Relaxed structures from a DFT study of these cases:
- an O vacancy with added 2 H near the interface of amorphous HfO2 on amorphous SiO2
- an O vacancy near the interface of amorphous HfO2 on amorphous SiO2

They can include metastable forms and reference structures, such as a clean host or a free molecule. Learned potentials proposed many of the starting structures, and made any amorphous part.

A periodic cell (H2Hf40O149Si35, charge +1, net moment 1 μB), relaxed in r2SCAN:
226
Lattice="11 0 0 0 11 0 0 0 24.3671" pbc="T T T"
O 7.015 3.644 0.135
Hf 8.029 7.358 0.137
Si 8.008 2.338 0.197
Hf 3.244 10.724 0.275
O 0.782 8.6 0.513
O 1.163 3.269 0.573
O 7.071 1.189 0.934
Hf 4.339 7.587 0.919
O 9.326 2.794 1.077
Hf 10.603 4.652 1.135
O 8.723 5.725 1.303
O 6.253 8.043 1.296
Hf 10.784 10.209 1.266
O 1.529 0.229 1.364
O 9.039 8.65 1.48
Hf 7.316 10.07 1.549
O 3.944 0.837 1.89
O 3.384 9.236 1.913
O 9.138 0.147 2.034
Hf 2.239 2.145 2.076
O 0.544 5.978 2.344
O 4.203 3.288 2.408
O 3.407 6.696 2.476
Hf 5.675 1.895 2.659
O 7.411 2.915 2.942
O 5.85 10.779 2.913
O 0.291 1.763 3.048
Hf 7.82 4.902 2.957
O 0.216 9.087 3.017
Hf 9.305 1.91 3.121
O 9.796 4.167 3.224
O 1.83 3.758 3.325
Hf 1.67 7.631 3.25
O 5.887 5.414 3.403
O 7.669 9.266 3.429
Hf 3.678 10.466 3.518
Hf 3.832 4.947 3.554
Hf 9.389 8.286 3.565
O 2.599 1.099 3.982
O 8.241 6.625 4.016
Hf 0.34 5.055 4.347
O 8.261 0.63 4.438
O 2.704 8.813 4.521
O 5.427 1.677 4.631
O 2.177 6.043 4.618
O 10.892 7.103 4.617
Hf 6.681 10.225 4.889
Hf 1.123 2.05 5.015
O 9.963 2.391 5.231
O 4.696 10.199 5.179
O 3.892 3.9 5.293
O 7.519 4.408 5.263
Hf 6.566 6.294 5.321
O 6.204 8.261 5.381
O 4.543 6.305 5.535
O 9.378 9.001 5.55
O 0.283 0.211 5.561
O 1.269 3.927 5.777
O 10.109 5.252 6.115
Hf 4.214 8.369 6.118
Hf 9.254 0.385 6.156
Hf 4.435 2.222 6.292
Hf 8.871 3.667 6.455
Hf 9.896 7.258 6.521
Hf 2.799 5.205 6.565
O 2.417 1.648 6.655
O 7.402 10.643 6.763
O 7.907 6.662 6.925
Hf 1.048 10.02 6.941
O 2.965 9.767 7.05
O 8.394 1.853 7.238
O 0.578 8.106 7.289
O 4.944 0.584 7.455
O 3.212 7.049 7.478
O 5.909 2.921 7.551
O 3.395 3.75 7.938
O 1.238 5.554 7.913
O 5.113 8.826 7.9
O 10.164 10.554 7.898
O 0.029 2.908 8.006
Hf 6.734 1.003 8.25
O 5.638 5.785 8.342
O 8.736 4.263 8.436
Hf 1.795 2.112 8.594
O 1.573 0.01 8.653
Hf 3.849 10.472 8.816
H 9.2 1.672 8.922
Hf 7.671 6.075 8.88
O 9.735 6.644 8.921
Hf 10.776 4.641 8.992
Hf 1.798 7.299 8.964
Hf 5.098 3.961 9.189
Hf 4.869 7.502 9.352
O 3.553 1.524 9.478
O 3.167 8.71 9.568
O 6.189 10.561 9.593
O 8.692 1.296 9.67
O 6.967 7.71 9.73
Hf 10.646 10.614 9.791
H 1.412 3.652 9.941
O 0.57 8.803 9.88
O 6.12 2.282 10.046
O 3.366 6.206 10.04
O 6.884 4.716 10.245
O 0.468 1.334 10.425
O 0.807 6.038 10.418
Hf 8.02 3.111 10.646
O 9.2 9.348 10.663
O 9.963 3.815 10.777
Hf 10.311 7.506 10.857
Hf 7.146 9.442 10.938
O 3.963 3.823 10.958
O 5.138 8.486 11.229
O 3.879 10.747 11.252
Hf 4.247 1.798 11.422
Hf 2.504 5.187 11.591
O 8.762 6.588 11.749
Hf 0.436 2.834 11.816
O 7.402 10.968 12.145
Si 4.179 9.436 12.151
O 2.47 2.043 12.375
O 7.951 2.517 12.47
O 0.372 7.464 12.511
O 5.522 1.684 12.892
O 7.191 8.237 12.912
O 2.903 8.748 12.881
Si 7.076 1.261 13.053
O 0.912 4.417 13.159
O 3.386 5.967 13.17
Si 8.264 7.017 13.214
O 5.176 9.819 13.408
O 0.278 1.804 13.531
Si 1.827 1.459 13.788
O 2.067 10.9 13.892
O 7.593 5.825 14.057
Si 0.008 7.528 14.077
O 9.397 7.74 14.121
Si 6.133 8.724 14.114
Si 2.26 9.365 14.256
O 5.33 7.375 14.428
O 9.579 4.242 14.476
Si 4.298 6.104 14.485
O 7.478 0.96 14.584
Si 0.169 4.631 14.62
O 5.028 4.662 14.668
O 0.838 8.758 14.69
O 2.641 2.191 14.949
O 0.369 6.208 14.915
Si 8.265 4.868 15.198
O 7.063 9.411 15.24
O 3.259 9.219 15.511
Si 7.678 10.862 15.732
O 7.166 3.823 15.781
O 3.536 6.356 15.907
O 0.646 3.867 15.955
Si 5.55 3.88 15.997
O 4.914 2.4 16.183
O 9.226 10.868 16.231
Si 3.373 1.956 16.373
O 8.767 5.791 16.427
O 3.165 0.445 16.859
O 0.327 1.373 16.859
Si 3.375 9.866 16.987
O 6.842 0.258 17.05
Si 0.915 2.873 17.199
O 5.001 4.691 17.305
Si 4.315 6.17 17.325
O 2.519 2.844 17.426
Si 10.025 0.589 17.452
O 5.6 7.142 17.493
O 4.843 9.664 17.562
Si 8.939 5.746 18.027
O 2.412 9.092 18.024
Si 6.178 10.299 18.148
O 9.162 1.715 18.262
O 10.325 6.449 18.459
O 3.278 6.562 18.5
O 7.083 9.016 18.547
O 0.218 3.329 18.59
O 8.776 4.24 18.557
O 10.386 10.488 18.584
Si 6.551 7.498 18.75
O 7.812 6.552 18.795
Si 9.691 3.031 19.058
Si 2.639 7.925 19.135
O 5.928 0.169 19.472
O 1.232 7.576 19.763
Si 10.695 7.172 19.855
Si 9.876 10.134 20.085
O 5.834 7.224 20.167
O 9.858 8.525 20.199
O 3.581 8.463 20.36
O 8.405 10.722 20.413
Si 6.98 0.441 20.658
O 9.587 2.88 20.677
O 7.144 2.034 20.801
O 10.462 6.118 21.076
O 10.897 10.833 21.147
Si 4.662 7.587 21.203
Si 8.279 2.824 21.632
O 3.895 6.27 21.756
O 7.727 4.287 22.038
O 6.308 10.896 22.013
O 5.382 8.438 22.403
O 1.017 7.501 22.545
Si 0.395 0.284 22.606
O 0.944 1.829 22.607
Si 10.655 6.559 22.625
O 5.153 4.196 22.742
O 2.557 4.08 22.796
Si 3.829 5.122 22.915
O 8.513 2.025 23.045
O 1.707 10.255 22.972
O 9.404 7.42 23.134
Si 6.104 9.73 23.073
Si 6.642 4.598 23.211
Si 1.913 2.777 23.523
Si 1.595 8.628 23.504
O 6.725 6.131 23.643
O 10.829 5.341 23.684
O 10.39 10.944 23.8
O 3.173 8.585 23.869
O 7.49 9.364 23.851
O 3.017 1.767 24.167
O 3.88 5.899 24.329
O 5.199 10.286 24.31

A periodic cell (H2Hf40O149Si35, charge +1, net moment 1 μB), relaxed in r2SCAN:
226
Lattice="11 0 0 0 11 0 0 0 24.3671" pbc="T T T"
O 7.004 3.652 0.106
Hf 8.007 7.361 0.121
Si 7.994 2.346 0.174
Hf 3.239 10.709 0.261
O 0.761 8.6 0.499
O 1.143 3.272 0.586
O 7.043 1.203 0.911
Hf 4.313 7.57 0.936
O 9.312 2.797 1.055
Hf 10.572 4.66 1.134
O 1.516 0.214 1.341
O 8.698 5.742 1.306
O 6.228 8.04 1.279
Hf 10.764 10.206 1.261
O 9.02 8.656 1.465
Hf 7.305 10.075 1.531
O 3.927 0.834 1.875
O 3.391 9.241 1.894
O 9.106 0.155 1.998
Hf 2.205 2.106 2.062
O 4.164 3.292 2.408
O 0.557 5.931 2.36
O 3.366 6.69 2.493
Hf 5.656 1.899 2.606
O 7.379 2.937 2.901
O 5.824 10.784 2.894
O 0.261 1.697 3.031
Hf 7.776 4.92 2.961
O 0.201 9.076 3.012
Hf 9.292 1.925 3.097
O 9.762 4.175 3.205
Hf 1.634 7.612 3.296
O 1.769 3.659 3.416
O 5.838 5.462 3.397
O 7.648 9.284 3.413
Hf 9.359 8.28 3.548
Hf 3.668 10.452 3.514
Hf 3.832 4.944 3.556
O 2.578 1.064 3.947
O 8.202 6.646 4.012
O 8.259 0.651 4.406
Hf 0.323 5.011 4.373
O 2.733 8.792 4.519
O 5.484 1.69 4.598
O 2.166 6.002 4.648
O 10.888 7.087 4.597
Hf 6.65 10.273 4.858
Hf 1.147 2.062 4.992
O 9.988 2.45 5.198
O 7.443 4.439 5.213
O 4.658 10.275 5.217
O 3.942 3.938 5.31
Hf 6.541 6.362 5.335
O 6.155 8.322 5.369
O 9.339 8.977 5.509
O 4.528 6.369 5.598
O 0.331 0.244 5.673
O 1.273 3.902 5.878
Hf 9.273 0.363 6.118
O 10.069 5.252 6.054
Hf 4.17 8.445 6.164
Hf 4.564 2.246 6.271
Hf 8.796 3.703 6.399
Hf 9.909 7.276 6.511
O 2.534 1.705 6.588
Hf 2.82 5.242 6.58
O 7.37 10.689 6.722
O 7.891 6.653 6.939
O 8.511 1.855 7.218
O 0.595 8.114 7.249
O 2.932 9.858 7.218
Hf 0.986 10.112 7.165
O 4.978 0.667 7.527
O 6.072 2.935 7.545
O 3.217 7.075 7.536
O 9.965 10.412 7.83
O 3.512 3.767 7.935
O 1.228 5.571 7.921
O 5.137 8.809 7.923
H 10.145 2.2 8.248
O 10.947 2.751 8.183
Hf 6.869 0.987 8.264
O 8.845 4.291 8.36
O 5.645 5.761 8.407
Hf 1.994 2.26 8.456
O 1.172 0.35 8.725
Hf 7.704 6.043 8.909
O 9.752 6.649 8.939
Hf 4.061 10.46 8.923
Hf 1.76 7.365 8.971
Hf 10.814 4.669 9.105
Hf 5.206 3.906 9.212
Hf 4.841 7.461 9.364
O 3.478 1.473 9.537
O 3.156 8.746 9.594
O 6.141 10.502 9.574
O 8.558 1.111 9.675
O 6.928 7.651 9.774
O 0.465 8.869 9.775
Hf 10.309 10.724 9.799
O 6.061 2.199 10.084
O 3.315 6.252 10.107
O 6.993 4.562 10.171
O 0.795 6.051 10.444
H 1.412 3.577 10.514
Hf 8.077 2.874 10.612
O 9.099 9.291 10.707
O 9.937 3.739 10.806
Hf 10.309 7.567 10.849
O 3.969 3.822 10.944
Hf 7.08 9.394 10.97
O 0.014 1.043 11.051
O 5.1 8.452 11.263
O 3.947 10.75 11.315
Hf 4.209 1.808 11.478
Hf 2.512 5.161 11.588
O 8.782 6.562 11.719
Hf 0.261 2.703 12.009
Si 4.174 9.415 12.206
O 7.287 10.899 12.197
O 2.393 2.051 12.415
O 8.014 2.399 12.48
O 0.378 7.535 12.496
O 5.514 1.723 12.927
O 7.181 8.178 12.918
O 2.868 8.768 12.909
Si 7.048 1.22 13.086
O 0.978 4.425 13.118
O 3.447 5.933 13.141
Si 8.279 6.969 13.185
O 5.167 9.755 13.476
O 0.323 1.912 13.842
Si 1.872 1.501 13.898
O 7.629 5.76 14.023
O 2.084 10.937 13.967
Si 0.011 7.548 14.059
O 9.395 7.697 14.11
Si 6.16 8.674 14.149
Si 2.232 9.387 14.287
O 9.657 4.228 14.444
Si 4.329 6.052 14.487
O 5.371 7.318 14.48
O 7.451 0.929 14.617
Si 0.246 4.638 14.601
O 5.057 4.608 14.683
O 0.799 8.792 14.703
O 0.426 6.221 14.865
O 2.806 2.225 14.968
Si 8.328 4.836 15.171
O 7.117 9.371 15.251
O 3.234 9.2 15.532
Si 7.73 10.826 15.745
O 7.226 3.806 15.782
O 3.532 6.297 15.89
O 0.735 3.911 15.956
Si 5.612 3.864 16.023
O 9.295 10.883 16.191
O 5.003 2.381 16.285
Si 3.449 1.961 16.429
O 8.844 5.766 16.388
O 3.168 0.45 16.882
O 0.383 1.403 16.859
Si 3.39 9.869 16.991
O 6.951 0.203 17.098
Si 0.968 2.903 17.203
O 5.059 4.707 17.31
Si 4.296 6.149 17.322
Si 10.073 0.61 17.427
O 2.571 2.861 17.452
O 5.529 7.177 17.529
O 4.882 9.696 17.5
Si 8.962 5.751 17.994
O 2.448 9.088 18.038
O 9.206 1.737 18.23
Si 6.193 10.286 18.168
O 10.325 6.481 18.448
O 3.224 6.512 18.478
O 0.25 3.361 18.583
O 8.804 4.255 18.55
O 7.035 8.99 18.644
O 10.414 10.505 18.565
O 7.79 6.538 18.705
Si 6.519 7.463 18.773
Si 9.722 3.046 19.044
Si 2.643 7.898 19.126
O 5.913 0.193 19.462
O 1.232 7.597 19.773
Si 10.693 7.194 19.85
Si 9.883 10.156 20.061
O 5.846 7.107 20.198
O 9.854 8.547 20.183
O 3.625 8.424 20.322
O 8.412 10.756 20.366
Si 6.983 0.46 20.635
O 9.599 2.884 20.661
O 7.146 2.052 20.778
O 10.445 6.133 21.063
O 10.897 10.845 21.136
Si 4.673 7.551 21.205
Si 8.284 2.833 21.61
O 3.864 6.274 21.786
O 7.728 4.296 22.015
O 6.331 10.9 21.992
O 5.387 8.445 22.373
O 1.004 7.496 22.539
Si 0.389 0.282 22.602
O 0.929 1.83 22.614
Si 10.637 6.562 22.617
O 5.143 4.195 22.718
O 2.541 4.077 22.806
Si 3.817 5.111 22.928
O 8.506 2.031 23.025
Si 6.101 9.737 23.049
O 1.704 10.248 22.962
O 9.388 7.426 23.123
Si 6.634 4.603 23.18
Si 1.893 2.778 23.533
Si 1.583 8.621 23.499
O 6.714 6.136 23.612
O 10.804 5.344 23.678
O 7.477 9.367 23.841
O 10.382 10.935 23.79
O 3.163 8.565 23.866
O 2.995 1.768 24.175
O 5.188 10.308 24.27
O 3.881 5.869 24.352

A periodic cell (H2Hf40O149Si35), relaxed in r2SCAN:
226
Lattice="11 0 0 0 11 0 0 0 24.3671" pbc="T T T"
O 6.962 3.674 0.082
Hf 7.985 7.337 0.127
Si 7.91 2.344 0.191
Hf 3.297 10.738 0.2
O 1.162 3.205 0.579
O 0.801 8.69 0.654
O 6.933 1.24 0.919
Hf 4.285 7.563 0.89
O 9.245 2.75 1.055
Hf 10.535 4.548 1.119
O 1.621 0.231 1.247
O 6.199 7.997 1.185
O 8.989 8.689 1.374
O 8.668 5.831 1.49
Hf 7.194 10.069 1.462
Hf 10.78 10.408 1.455
O 3.484 9.268 1.829
O 3.953 0.863 1.857
O 8.915 0.112 1.985
Hf 2.197 2.039 2.081
O 0.657 5.718 2.243
O 4.072 3.347 2.501
O 3.373 6.677 2.457
Hf 5.6 1.936 2.676
O 0.073 1.217 2.884
O 5.819 10.798 2.939
O 7.325 2.981 2.957
O 0.121 9.083 3.038
Hf 9.182 1.832 3.132
O 9.738 4.063 3.19
Hf 7.821 4.953 3.185
Hf 1.536 7.543 3.195
O 7.453 9.079 3.27
Hf 9.244 8.222 3.354
O 1.427 3.298 3.47
Hf 3.714 10.392 3.484
O 5.91 5.48 3.588
Hf 3.963 5.061 3.651
O 2.493 0.908 3.898
Hf 0.33 4.813 4.311
O 8.266 6.616 4.332
O 10.806 6.945 4.253
O 8.186 0.547 4.411
O 2.738 8.679 4.395
O 5.348 1.706 4.617
O 2.099 5.875 4.569
Hf 6.68 10.045 4.862
Hf 1.116 1.815 5.067
O 10.014 2.283 5.163
O 4.68 10.129 5.199
O 3.804 3.852 5.269
O 9.187 9.06 5.264
O 7.513 4.366 5.405
O 6.123 8.121 5.459
O 4.423 6.244 5.59
Hf 6.482 6.198 5.772
O 0.37 0.054 5.924
O 1.197 3.724 5.929
O 10.123 5.141 5.977
Hf 9.295 0.164 6.089
Hf 9.799 7.189 6.073
Hf 4.048 8.338 6.11
Hf 4.51 2.253 6.33
Hf 8.912 3.58 6.519
Hf 2.648 5.106 6.549
O 2.516 1.6 6.601
O 7.342 10.56 6.724
O 0.335 7.968 6.886
O 8.474 1.726 7.102
O 8.118 6.721 7.067
O 2.889 7.045 7.296
O 2.841 9.756 7.32
O 4.948 0.582 7.497
Hf 0.838 9.759 7.514
O 6.036 2.912 7.559
O 3.518 3.683 7.846
O 5.118 8.719 7.843
O 5.964 5.823 7.966
O 9.881 10.402 7.95
Hf 6.837 0.961 8.149
O 1.255 5.306 8.128
Hf 1.962 2.106 8.482
O 8.829 4.114 8.512
O 10.976 2.488 8.824
Hf 4.062 10.346 8.886
O 1.178 0.235 8.986
Hf 8.005 6.031 8.951
Hf 5.1 4.148 9.139
Hf 2.141 6.941 9.157
O 9.963 6.356 9.379
Hf 5.201 7.476 9.366
O 0.811 8.469 9.409
O 3.477 1.361 9.504
O 6.241 10.47 9.535
O 8.371 1.365 9.61
Hf 0.03 4.43 9.592
O 3.951 5.921 9.637
Hf 10.227 0.513 9.683
H 1.873 3.615 9.736
O 7.243 7.722 9.709
O 3.439 8.495 9.708
O 5.979 2.348 10.08
O 6.834 4.817 10.168
Hf 7.914 3.119 10.484
O 9.378 9.576 10.557
O 1.3 5.758 10.724
Hf 10.432 7.837 10.736
O 4.048 3.774 10.938
Hf 7.332 9.47 10.892
O 9.579 4.084 11.079
O 4.06 10.706 11.221
H 0.725 3.419 11.257
O 5.392 8.464 11.278
Hf 4.377 1.794 11.358
O 10.517 1.254 11.46
O 8.932 6.85 11.761
Hf 2.41 4.516 11.909
Si 4.353 9.404 12.127
O 7.447 10.974 12.132
O 0.441 7.704 12.42
O 2.642 2.339 12.452
O 8.165 2.474 12.486
Hf 10.348 2.817 12.585
O 3.047 8.754 12.848
O 5.657 1.762 12.877
Si 7.171 1.255 13.05
O 7.314 8.328 12.982
O 3.376 5.788 13.124
Si 8.434 7.159 13.231
O 0.913 4.269 13.393
O 5.262 9.842 13.439
O 2.359 0.051 13.725
Si 1.975 1.609 13.785
O 0.401 1.788 13.935
O 7.79 5.901 14.04
Si 0.135 7.694 13.994
Si 6.196 8.729 14.133
O 9.534 7.875 14.184
Si 2.407 9.507 14.152
O 5.366 7.352 14.331
Si 4.324 6.077 14.396
O 9.682 4.193 14.486
O 7.586 0.938 14.582
O 5.111 4.668 14.644
O 0.973 8.925 14.604
Si 0.259 4.745 14.796
O 0.466 6.335 14.834
O 2.767 2.316 14.997
Si 8.352 4.906 15.188
O 7.097 9.402 15.31
O 3.344 9.33 15.454
O 7.236 3.894 15.783
O 3.542 6.356 15.808
Si 7.755 10.853 15.758
Si 5.609 3.927 15.999
O 0.651 4.064 16.191
O 5.001 2.446 16.267
O 9.305 10.905 16.266
Si 3.44 2.028 16.426
O 8.988 5.743 16.402
O 3.163 0.517 16.88
O 0.381 1.463 16.933
Si 3.4 9.936 16.943
O 6.932 0.28 17.074
Si 0.978 2.942 17.327
O 5.038 4.773 17.272
Si 4.274 6.215 17.254
Si 10.078 0.65 17.494
O 2.588 2.916 17.489
O 5.503 7.245 17.47
O 4.868 9.753 17.506
O 2.431 9.119 17.943
Si 9.013 5.78 18.018
Si 6.191 10.34 18.143
O 9.201 1.787 18.275
O 3.178 6.559 18.393
O 10.348 6.542 18.482
O 8.864 4.306 18.625
O 7.77 6.568 18.583
O 7.037 9.033 18.591
O 10.427 10.558 18.64
O 0.293 3.338 18.74
Si 6.511 7.507 18.709
Si 9.738 3.065 19.131
Si 2.636 7.955 19.06
O 5.895 0.231 19.439
O 1.248 7.693 19.779
Si 10.723 7.242 19.891
O 5.856 7.121 20.133
Si 9.856 10.18 20.119
O 3.659 8.456 20.224
O 9.841 8.566 20.218
O 8.367 10.756 20.359
Si 6.949 0.478 20.63
O 9.584 2.873 20.732
O 7.122 2.067 20.765
O 10.513 6.15 21.074
Si 4.664 7.556 21.135
O 10.81 10.859 21.235
Si 8.244 2.825 21.642
O 3.841 6.276 21.69
O 7.703 4.298 22.002
O 6.276 10.905 21.967
O 5.355 8.448 22.311
O 0.914 1.83 22.619
Si 0.351 0.293 22.689
O 5.113 4.21 22.657
Si 10.616 6.535 22.653
O 0.966 7.486 22.68
O 2.506 4.085 22.762
Si 3.782 5.123 22.857
O 8.422 2.003 23.039
Si 6.107 9.707 23.004
O 1.655 10.245 22.985
O 9.343 7.381 23.098
Si 6.596 4.61 23.157
Si 1.919 2.761 23.51
O 6.688 6.139 23.575
Si 1.539 8.652 23.607
O 10.709 5.272 23.669
O 3.149 8.593 23.838
O 7.485 9.326 23.759
O 10.383 10.996 23.916
O 3.077 1.762 24.053
O 3.834 5.89 24.266
O 5.26 10.279 24.276

A periodic cell (H2Hf40O149Si35, charge +2), relaxed in r2SCAN:
226
Lattice="11 0 0 0 11 0 0 0 24.3671" pbc="T T T"
O 7.031 3.642 0.134
Hf 8.038 7.351 0.113
Si 8.023 2.334 0.179
Hf 3.259 10.691 0.244
O 0.798 8.589 0.502
O 1.178 3.263 0.569
O 7.068 1.186 0.908
Hf 4.347 7.556 0.912
O 9.339 2.783 1.067
Hf 10.605 4.639 1.118
O 1.547 0.202 1.348
O 8.732 5.72 1.294
O 6.259 8.031 1.287
Hf 10.79 10.196 1.252
O 9.044 8.64 1.464
Hf 7.315 10.046 1.519
O 3.958 0.815 1.857
O 3.396 9.211 1.89
O 9.128 0.136 2.004
Hf 2.244 2.102 2.037
O 4.193 3.275 2.399
O 0.566 5.931 2.353
O 3.398 6.664 2.474
Hf 5.687 1.879 2.57
O 7.406 2.916 2.908
Hf 7.814 4.899 2.934
O 5.85 10.764 2.884
O 0.279 1.705 3.022
O 0.222 9.063 3.007
Hf 9.3 1.898 3.093
O 9.784 4.157 3.218
Hf 1.664 7.605 3.252
O 1.798 3.667 3.384
O 5.869 5.423 3.395
O 7.667 9.259 3.41
Hf 3.844 4.93 3.546
Hf 9.383 8.274 3.54
Hf 3.689 10.438 3.49
O 2.614 1.067 3.936
O 8.229 6.621 4.003
O 8.276 0.625 4.416
Hf 0.331 5.018 4.357
O 2.738 8.777 4.508
O 5.515 1.663 4.569
O 2.172 6 4.63
O 10.889 7.078 4.602
Hf 1.145 2.053 4.944
Hf 6.679 10.239 4.856
O 9.978 2.41 5.23
O 7.471 4.409 5.241
O 4.685 10.238 5.187
O 3.924 3.911 5.317
Hf 6.547 6.319 5.297
O 6.181 8.285 5.373
O 9.367 8.986 5.525
O 0.321 0.226 5.605
O 4.531 6.332 5.559
O 1.269 3.89 5.838
Hf 9.271 0.393 6.136
O 10.098 5.237 6.096
Hf 4.192 8.402 6.128
Hf 4.548 2.199 6.19
Hf 8.825 3.686 6.42
O 2.52 1.647 6.547
Hf 9.894 7.261 6.489
Hf 2.798 5.221 6.563
O 7.389 10.668 6.736
O 7.892 6.642 6.913
Hf 1.017 10.053 7.035
O 2.944 9.793 7.118
O 8.432 1.86 7.23
O 0.568 8.092 7.276
O 4.933 0.616 7.477
O 5.959 2.918 7.52
O 3.193 7.051 7.502
O 5.108 8.818 7.92
O 10.099 10.531 7.876
O 3.41 3.762 7.967
O 1.242 5.508 7.986
Hf 6.754 0.982 8.237
O 0.165 2.877 8.324
Hf 2.001 2.179 8.39
O 8.775 4.255 8.423
O 5.604 5.757 8.367
O 1.476 0.172 8.695
H 9.15 1.641 8.878
Hf 7.657 6.062 8.864
Hf 3.921 10.454 8.872
O 9.707 6.624 8.953
Hf 1.761 7.306 8.974
Hf 10.75 4.659 9.109
Hf 5.133 3.907 9.191
Hf 4.839 7.475 9.354
O 3.561 1.531 9.52
O 8.646 1.265 9.632
O 3.142 8.715 9.576
O 6.138 10.538 9.585
O 6.931 7.671 9.746
O 0.518 8.804 9.837
Hf 10.526 10.576 9.817
O 6.117 2.248 10.036
O 3.316 6.233 10.093
O 6.892 4.68 10.228
H 1.414 3.596 10.498
O 0.772 6.045 10.468
Hf 7.987 3.059 10.649
O 9.116 9.298 10.646
O 9.907 3.772 10.839
Hf 10.274 7.517 10.876
O 0.118 1.026 10.962
O 3.965 3.82 10.968
Hf 7.082 9.409 10.963
O 5.103 8.466 11.244
O 3.873 10.74 11.283
Hf 4.162 1.792 11.479
Hf 2.53 5.169 11.596
O 8.778 6.575 11.816
Hf 0.229 2.675 11.968
O 7.366 10.953 12.133
Si 4.164 9.424 12.185
O 2.356 2.057 12.391
O 7.976 2.467 12.479
O 0.339 7.638 12.503
O 5.508 1.697 12.881
O 2.889 8.757 12.923
O 0.991 4.397 13.037
O 7.189 8.227 12.95
Si 7.053 1.237 13.057
O 3.445 5.97 13.115
Si 8.28 7.024 13.274
O 5.186 9.808 13.42
O 0.274 1.892 13.786
Si 1.831 1.489 13.876
O 2.03 10.924 13.91
O 7.628 5.832 14.132
Si 0.011 7.583 14.076
O 9.402 7.759 14.185
Si 6.137 8.726 14.158
O 9.635 4.213 14.279
Si 2.252 9.394 14.294
Si 0.219 4.626 14.512
Si 4.315 6.09 14.473
O 5.334 7.373 14.47
O 7.438 0.941 14.589
O 5.053 4.651 14.654
O 0.427 6.2 14.771
O 0.85 8.766 14.762
O 2.767 2.216 14.937
Si 8.359 4.783 15.146
O 7.072 9.42 15.277
O 3.285 9.283 15.516
O 7.21 3.802 15.755
O 3.469 6.31 15.846
Si 7.718 10.87 15.751
O 0.687 3.895 15.862
Si 5.595 3.907 16.002
O 9.286 10.929 16.18
O 4.948 2.438 16.273
Si 3.396 2.003 16.418
O 9.07 5.53 16.38
O 3.077 0.505 16.896
O 0.35 1.445 16.863
Si 3.381 9.932 16.994
O 6.977 0.281 17.116
Si 0.915 2.958 17.164
O 5.069 4.795 17.271
Si 4.199 6.178 17.299
Si 10.039 0.659 17.433
O 2.52 2.942 17.407
O 4.878 9.859 17.486
O 5.307 7.327 17.552
Si 8.945 5.74 17.972
O 2.47 9.077 18.007
O 9.178 1.808 18.22
Si 6.195 10.375 18.181
O 7.652 6.581 18.292
O 3.085 6.45 18.442
O 0.183 3.469 18.516
O 10.244 6.544 18.473
O 6.988 9.039 18.633
O 10.371 10.553 18.571
O 8.728 4.335 18.726
Si 6.45 7.515 18.68
Si 9.692 3.101 19.061
Si 2.619 7.88 19.096
O 5.919 0.263 19.486
O 1.198 7.676 19.766
Si 10.668 7.238 19.862
Si 9.865 10.187 20.072
O 5.925 7.079 20.152
O 9.813 8.578 20.205
O 3.665 8.358 20.257
O 8.405 10.798 20.393
Si 6.982 0.507 20.668
O 9.637 2.869 20.677
O 7.156 2.096 20.82
O 10.457 6.151 21.058
O 10.908 10.848 21.135
Si 4.731 7.517 21.15
Si 8.327 2.847 21.632
O 3.934 6.242 21.752
O 6.33 10.928 22.02
O 7.794 4.312 22.063
O 5.419 8.441 22.317
O 1.044 7.468 22.543
Si 0.411 0.276 22.595
O 0.959 1.82 22.605
Si 10.671 6.547 22.614
O 5.187 4.17 22.73
O 2.582 4.062 22.786
Si 3.861 5.094 22.906
O 8.546 2.026 23.038
Si 6.119 9.72 23.031
O 1.723 10.235 22.957
O 9.431 7.415 23.137
Si 6.668 4.595 23.203
Si 1.928 2.768 23.513
Si 1.613 8.605 23.492
O 6.721 6.129 23.638
O 10.834 5.318 23.666
O 7.497 9.345 23.825
O 10.409 10.932 23.792
O 3.194 8.557 23.852
O 3.021 1.753 24.169
O 3.902 5.865 24.326
O 5.211 10.257 24.279
